PH adsorbed on the Co/Si termination of CoSi(100)
functional: rev-vdW-DF2
remark: this method missed its lab check; some starts fell apart, so it may be short-lived
formation energy (against PH3(g) and H2(g)): -1.14 eV

Ta(CH3O)(NH) adsorbed on N-terminated ε-TaN(10-11)
functional: rev-vdW-DF2
remark: this method missed its lab check
formation energy (against Ta(s), CH4(g), H2O(g), NH3(g) and H2(g)): -1.90 eV

CH2CCH adsorbed on the (111) facet of NiSi2 with Si as the terminating layer
functional: r2SCAN+rVV10//rev-vdW-DF2
remark: the same calculation in rev-vdW-DF2 missed its lab check
formation energy (against CH4(g) and H2(g)): 3.96 eV

N on O's site in amorphous InGaZnO4 of low density (5.24 g/cm³), at an O site originally bonded to Zn at 2.00 Å, In at 2.04 Å, In at 2.05 Å, Fermi level at the conduction band minimum, against ½N2 and ½O2
functional: DD-PBE0
remark: a learned potential made the glass; not checked against measurements, and a related check on crystals missed; one site in one model
formation energy (charge +1): 5.51 eV
formation energy (charge -1): 3.18 eV

cyclo-CH2CH2CHCHCH adsorption structure on HfN(100) with Hf/N surface termination
functional: rev-vdW-DF2
remark: this method missed its lab check; the program warned about an electronic state
formation energy (against CH4(g) and H2(g)): 3.89 eV

V_O-2H complex in a-InGaZnO with In:Ga:Zn = 2:1:2, mean over sites, Fermi level at the conduction band minimum, against ½O2 and ½H2
functional: HISS
remark: a learned potential made the glass; not checked against measurements
formation energy (charge +2): 3.23 eV
formation energy (charge 0): 4.08 eV

atomic carbon adsorbed on the Si-terminated (210) surface of HfSi (b < c < a setting)
functional: rev-vdW-DF2
remark: this method missed its lab check; the surface itself rearranges
formation energy (against CH4(g) and H2(g)): 2.28 eV

fluorine substituting for oxygen in amorphous gallium zinc oxide with Ga:Zn = 1:2, fourfold oxygen site, Zn–O bonds of 1.90, 1.92, 1.95 and 2.04 Å before substitution, ε_F at the CBM, ½F2 and ½O2 as references
functional: HSE06 (relaxed in HSE06)
remark: a learned potential made the glass; not checked against measurements; one site in one model
formation energy (charge +1): -0.59 eV

Al(CH3) adsorbed on the Al/Co termination of CoAl(110)
functional: r2SCAN+rVV10//rev-vdW-DF2
remark: the same calculation in rev-vdW-DF2 missed its lab check; the slab's lower magnetic state isn't used
formation energy (against Al(s), CH4(g) and H2(g)): -1.01 eV

CH2 adsorbed on Ru(0001)
functional: optB88-vdW//rev-vdW-DF2
remark: the same calculation in rev-vdW-DF2 missed its lab check
formation energy (against CH4(g) and H2(g)): 0.51 eV

atomic hydrogen adsorbed on the Rh(111) surface with 1.3 preadsorbed acetylacetonate ligands per nm², 1.57 nm² cell, acac: acetylacetonate
functional: RPBE//rev-vdW-DF2
remark: the same calculation in rev-vdW-DF2 missed its lab check on clean surfaces
formation energy (against H2(g)): -0.35 eV

CH2OH adsorbed on Al-terminated Al3Ti(110)
functional: rev-vdW-DF2
remark: this method missed its lab check
formation energy (against CH4(g), H2O(g) and H2(g)): 0.98 eV

fluorine substituting for oxygen in amorphous indium gallium oxide with In:Ga = 1:5, site: O, original coordination: 3 Ga (1.85, 1.87, 1.95 Å), Fermi level: CBM, reference states: ½F2 and ½O2
functional: HISS
remark: a learned potential made the glass; not checked against measurements; one site in one model; may include the glass's own relaxation
formation energy (charge +1): 0.16 eV

F on O's site in amorphous Ga-Zn oxide (Ga:Zn = 1:5), at an O site originally bonded to Ga at 1.82 Å, Ga at 1.84 Å, Zn at 1.98 Å, Fermi level at the conduction band minimum, against ½F2 and ½O2
functional: r2SCAN meta-GGA
remark: a learned potential made the glass; not checked against measurements; one site in one model
formation energy (charge +1): -0.49 eV

F on O's site in amorphous Ga2O3, at an O site originally bonded to Ga at 1.84 Å, Ga at 1.84 Å, Ga at 1.91 Å, Fermi level at the conduction band minimum, against ½F2 and ½O2
functional: HSE06 hybrid DFT
remark: a learned potential made the glass; not checked against measurements; one site in one model; may include the glass's own relaxation
formation energy (charge +1): 1.25 eV

CH2OH on a NiSi(010) surface terminated by both Ni and Si atoms (indexed with b < a < c)
functional: r2SCAN+rVV10//rev-vdW-DF2
remark: the same calculation in rev-vdW-DF2 missed its lab check
formation energy (against CH4(g), H2O(g) and H2(g)): 0.20 eV

one excess H2O in molecular or dissociated (2 OH) form in a-InGaZnO (In/Ga/Zn = 2/1/1), at a site beside a void where it rests at charge 0 as a whole molecule, with O bonded to Zn at 2.11 Å, Fermi level at the conduction band minimum, against water vapour
functional: HSE06 (relaxed in HSE06)
remark: a learned potential made the glass; not checked against measurements, and a related check on crystals missed; without dispersion; one site in one model
formation energy (charge 0): -0.89 eV

CH3CH2CHC adsorbed on the W(110) surface
functional: optB88-vdW//rev-vdW-DF2
remark: the same calculation in rev-vdW-DF2 missed its lab check
formation energy (against CH4(g) and H2(g)): 2.13 eV

SiBr2I adsorbed on Si-terminated hexagonal MoSi2(10-11)
functional: RPBE//rev-vdW-DF2
remark: the same calculation in rev-vdW-DF2 missed its lab check; the surface itself rearranges; some starts fell apart, so it may be short-lived
formation energy (against HBr(g), SiH4(g), HI(g) and H2(g)): -1.93 eV

Ni(CH3N(CH3)CH2CHN(CH3)CH3)Cl2 adsorbed on a (110)-oriented NiAl substrate with a mixed Al/Ni terminating layer
functional: rev-vdW-DF2
remark: this method missed its lab check; some starts fell apart, so it may be short-lived
formation energy (against Ni(s), CH4(g), NH3(g), HCl(g) and H2(g)): 3.31 eV

CH2NCH2 adsorbed on the Cu(111) surface
functional: optB88-vdW//rev-vdW-DF2
remark: the same calculation in rev-vdW-DF2 missed its lab check
formation energy (against CH4(g), NH3(g) and H2(g)): 3.05 eV

CH2CCHC(CH2)O adsorbed on the Mo(110) surface
functional: optB88-vdW//rev-vdW-DF2
remark: the same calculation in rev-vdW-DF2 missed its lab check
formation energy (against CH4(g), H2O(g) and H2(g)): 3.00 eV

oxygen vacancy (V_O) close to the interface between amorphous Al2O3 and amorphous InGaZnO4, a-InGaZnO4 side, 6.4 Å from interface 1, local coordination 2 In + 2 Zn, Fermi level at the valence band maximum of a-InGaZnO4, O2 molecule reference
functional: HSE06 hybrid DFT
remark: one site in one model; not checked against measurements
formation energy (charge +1): 0.62 eV
formation energy (charge 0): 3.03 eV

Al(N(CH3)2)F on the Al-terminated Al3Ta(110) surface
functional: optB88-vdW//rev-vdW-DF2
remark: the same calculation in rev-vdW-DF2 missed its lab check
formation energy (against Al(s), CH4(g), NH3(g), HF(g) and H2(g)): -1.49 eV

interstitial H near the interface of fully strained Si0.5Ge0.5 on Si(001), 4.1 Å into the Si from interface 1, bonded to 2 Si at charge +1, bonded to 1 Si at charge -1, Fermi level at the VBM of Si0.5Ge0.5, against H2 molecules
functional: r2SCAN meta-GGA
remark: one site in one model; not checked against measurements
formation energy (charge +1): 1.54 eV
formation energy (charge 0): 1.67 eV
formation energy (charge -1): 1.69 eV

OH adsorbed on the (10-12) facet of TaSi2 with Si as the terminating layer
functional: optB88-vdW//rev-vdW-DF2
remark: the same calculation in rev-vdW-DF2 missed its lab check
formation energy (against H2O(g) and H2(g)): -1.16 eV

O interstitial near the amorphous SiO2/amorphous InGaZnO4 interface, 1.7 Å into the amorphous InGaZnO4 from interface 2, bonded to 1 O at charge +2, bonded to 1 Ga + 1 In + 1 Zn at charge -2, Fermi level at the VBM of amorphous InGaZnO4, against O2 molecules
functional: HSE06 hybrid DFT
remark: one site in one model; not checked against measurements
formation energy (charge +1): -0.05 eV
formation energy (charge 0): 0.98 eV

H interstitial near the amorphous HfO2/amorphous InGaZn4O7 interface, in a-HfO2 0.7 Å from interface 2, bound to 1 O at charge +1, to 1 In + 1 Zn at charge -1, Fermi energy at the a-InGaZn4O7 valence-band edge, against the isolated H2 molecule
functional: HSE06 hybrid DFT
remark: one site in one model; not checked against measurements
formation energy (charge +1): -3.66 eV

H interstitial in amorphous In-Ga-Zn-O (In:Ga:Zn = 5:1:3), mean over sites, Fermi level at the conduction band minimum, against ½H2
functional: HSE06 hybrid DFT
remark: a learned potential made the glass; not checked against measurements; some of its traps are shallow in r2SCAN, and may ionise in a larger cell
formation energy (charge -1): 0.86 eV

CH2NH2 adsorbed on the Co/Si termination of CoSi2(110)
functional: RPBE//rev-vdW-DF2
remark: the same calculation in rev-vdW-DF2 missed its lab check
formation energy (against CH4(g), NH3(g) and H2(g)): 1.02 eV

adsorbed O atom on Ti5Si3(0001) with mixed Si–Ti termination
functional: rev-vdW-DF2
remark: this method missed its lab check; the program warned about an electronic state; an adsorbed atom has sunk below the surface
formation energy (against H2O(g) and H2(g)): -3.50 eV

O interstitial in amorphous In-Ga-Zn-O (In:Ga:Zn = 1:3:6), at a site where it rests at charge 0 as a peroxide ion, with O bonded to Ga at 1.92 Å, Zn at 2.23 Å, and O bonded to Ga at 1.92 Å, Ga at 1.94 Å, Fermi level at the conduction band minimum, against ½O2
functional: HSE06 hybrid DFT
remark: a learned potential made the glass; not checked against measurements, and a related check on crystals missed; one site in one model
formation energy (charge 0): 1.14 eV
formation energy (charge -2): -1.37 eV